Formula	Symmetry	Functional	Calculated smallest direct gap [eV]
SrSnBr₄	P4/nmm, tetragonal	GW (G0W0 from PBE)	4.079